Calculations on an O atom (bonded to 2 Ga and 1 Zn; 2.18 Å from the defect) at interstitial H (charge +1; as a hydroxyl; nearest metals Ga at 2.5 Å, In at 2.6 Å, In at 2.8 Å, Zn at 2.8 Å and Ga at 2.8 Å) in amorphous InGaZnO4 with DFT-r2SCAN (remark: not checked against measurements; a learned potential made the glass; without the cell's charged background, about 0.2 eV higher per unit of positive charge; with the core hole its sign may differ) yield an O 1s binding energy shift without final-state effects, relative to the O average in the defect-free film of 0.23 eV and an O 1s BE shift (initial state only, same atom, defective minus pristine) of 0.21 eV.